Computed values

Formula; Space group; System; Method; Remark; Result
Al/Mo-codoped Hf₀.₅Zr₀.₅O₂ in the antipolar Pbca phase, 12.5 cation% Al and 6.25 cation% Mo; -; stress-free, Hf₁₃Zr₁₃Al₄Mo₂O₆₄ SQS supercell, one configuration; LDA; not checked against measurements; "pseudocubic lattice parameter, shortest axis 4.920 Å; median of the three pseudocubic lattice parameters 4.971 Å; largest of the three pseudocubic cell lengths 5.141 Å"
non-crystalline In₂O₃; -; "In atom (with a share of the trapped electrons; neighbours O at 2.09, 2.12, 2.27 and 2.38 Å; nearest metal In at 3.05 Å; 1.94 Å from the defect) at an O vacancy holding one H (charge -1; as H on metal; the missing O was bonded to 4 In; nearest metals In at 1.9 Å, In at 2.2 Å, In at 2.4 Å, In at 2.4 Å and In at 3.4 Å)"; LAK ΔSCF on r2SCAN geometries; "not checked against measurements; a learned potential made the glass; it may ionize in a larger cell; metals trap two of the electrons, and in HSE06 such forms are almost never as stable as charge +1; includes a lasting rearrangement of the glass; without the cell's charged background, about 0.2 eV higher per unit of positive charge"; In 3d chemical shift in binding energy, referenced to the average of all In sites in the defect-free film -0.81 eV
GaAs (gallium(III) arsenide); -; phosphorus interstitial defect (Pᵢ), charge state -1; PBEsol; from a small supercell, whose images affect the defect strongly; "distance between P and its 3rd closest Ga neighbor 3.00 Å; P–Ga stretching force constant for the 3rd nearest Ga atom 0.9 eV/Å²; interatomic distance r_P–As (2nd nearest As) 3.05 Å; radial P–As force constant k_r (2nd closest neighbouring As atom) 1.3 eV/Å²; distance between P and its 3rd closest As neighbor 3.21 Å; P–As stretching force constant for the 3rd nearest As atom 1.2 eV/Å²"
clean (001)-oriented monoclinic HfO₂ surface; -; "Ta atom (in Cl4Ta; bonded to 4 Cl, and to 2 O of the surface) of reacted TaCl5 (split into Cl4Ta (on Hf and O) and Cl (on Hf)), coverage = 0.95/nm2"; HSE06 ΔSCF on r2SCAN+rVV10 geometries; "its lab check passed, but had no case like this; the surface is metastable, as it has a lower form; its calibration, in a metal, may not carry over; other products may be lower; less sure for a transition metal in a compound"; BE(Ta 4f7/2) relative to E_vac of the surface prior to adsorption (single-line experimental calibration) 32.37 eV
H₂O* → OH* + H* on Mo(321) precovered with 2.7 CH₂CHCH₂/nm²; -; surface cell area 1.11 nm²; rev-vdW-DF2; "this method missed its lab check on clean surfaces' barriers; any barrier to entering the layer is left out"; transition-state energy relative to the gas-phase reactant -0.31 eV
IrSi (iridium monosilicide); Pnma; diffusion of interstitial sulfur, via a kick-out step in which S replaces a lattice Si atom; r2SCAN+rVV10 on rescaled r2SCAN geometries; not checked against measurements; "migration barrier for 3D diffusion without ZPE correction 1.88 eV; energy barrier to diffusion in 3D with zero-point vibrational energy from r2SCAN 1.84 eV"
gaseous BCl(NMe2)2; -; name: chlorobis(dimethylamino)borane; binary-encounter-Bethe (BEB) theory on Hartree-Fock orbitals with an ωB97M-V threshold; this method missed its lab check; maximum total ionisation cross section by electron impact 19.9 Å²
missing As atom near the interface of Al₂O₃ on In₀.₅Ga₀.₅As(001) terminated by cations; -; 2.0 Å into In₀.₅Ga₀.₅As from interface 1 (cation-terminated top (001) face of In₀.₅Ga₀.₅As, in contact with Al₂O₃); HSE06; "one site in one model; one charge is only metastable; includes a wider rearrangement of the stack; this method missed its lab check"; "+3/+1 trap level above the In₀.₅Ga₀.₅As valence band edge -0.44 eV; +2/+1 trap level above the In₀.₅Ga₀.₅As valence band edge -1.09 eV; +1/0 trap level above the In₀.₅Ga₀.₅As valence band edge 0.71 eV; +1/-1 trap level above the In₀.₅Ga₀.₅As valence band edge 0.63 eV; 0/-1 trap level above the In₀.₅Ga₀.₅As valence band edge 0.55 eV; -1/-2 trap level above the In₀.₅Ga₀.₅As valence band edge 1.93 eV"